With MACE-MPA-0 (machine-learned potential), we obtain for trigonal C5 Ge1 Si6 (No. 157) (sheared by +4.5% between the [1-100] and [0001] axes) a strain energy of 6.126 meV per atom and a stress in shear of 3.570 GPa.